First-principles data

compound  symmetry  functional  result
monoclinic Sr₂Ag₂ZrS₅  C2/m, #12  r2SCAN  mean phonon frequency (Ag) 69 cm-1; mean phonon frequency (Sr) 110 cm-1; mean phonon frequency (Zr) 140 cm-1; mean phonon frequency (S) 219 cm-1
Na3VF6  P21/c  r2SCAN+U  mean phonon frequency (Na) 193 cm-1; mean phonon frequency (V) 330 cm-1; mean phonon frequency (F) 271 cm-1
VP2O7  P21  r2SCAN+U  mean phonon frequency (V) 325 cm-1; mean phonon frequency (P) 633 cm-1; mean phonon frequency (O) 527 cm-1
Ba5Y8Zn4O21  I4/m  r2SCAN  mean phonon frequency (Ba) 102 cm-1; mean phonon frequency (Y) 198 cm-1; mean phonon frequency (Zn) 193 cm-1; mean phonon frequency (O) 366 cm-1
CaBi(BO3)2  R-3  r2SCAN  mean phonon frequency (Ca) 214 cm-1; mean phonon frequency (Bi) 116 cm-1; mean phonon frequency (B) 862 cm-1; mean phonon frequency (O) 449 cm-1
hexagonal Ba₃HfIr₂O₉  P6₃/mmc, #194  r2SCAN  mean phonon frequency (Ba) 102 cm-1; mean phonon frequency (Hf) 163 cm-1; mean phonon frequency (Ir) 202 cm-1; mean phonon frequency (O) 412 cm-1
triclinic C₄H₂₀MnN₂O₁₀S₂  P1̄, #2  r2SCAN+U+rVV10  mean phonon frequency (N) 792 cm-1; mean phonon frequency (H) 1719 cm-1; mean phonon frequency (Mn) 181 cm-1; mean phonon frequency (C) 838 cm-1; mean phonon frequency (O) 410 cm-1; mean phonon frequency (S) 491 cm-1
tetragonal SrHg₂F₈  I422, #97  r2SCAN  mean phonon frequency (Sr) 136 cm-1; mean phonon frequency (Hg) 112 cm-1; mean phonon frequency (F) 253 cm-1
trigonal BaRhTeO₆  P312, #149  r2SCAN  mean phonon frequency (Ba) 92 cm-1; mean phonon frequency (Rh) 261 cm-1; mean phonon frequency (Te) 241 cm-1; mean phonon frequency (O) 447 cm-1
olivine-type sodium tetrachlorozincate  -  r2SCAN  mean phonon frequency (Na) 148 cm-1; mean phonon frequency (Zn) 151 cm-1; mean phonon frequency (Cl) 156 cm-1
tetragonal GaCrGeO₆  P4₂nm, #102  r2SCAN+U  mean phonon frequency 413 cm-1; Debye temperature of the mean phonon frequency 792 K; widest phonon gap 0 cm-1; zero point energy 76.7 meV/atom; isochoric specific heat at 298 K 0.552 J/(g K)
tetragonal potassium hexachloroniobate(IV)  P4/mnc, #128  r2SCAN+rVV10  mean phonon frequency (K) 85 cm-1; mean phonon frequency (Nb) 181 cm-1; mean phonon frequency (Cl) 163 cm-1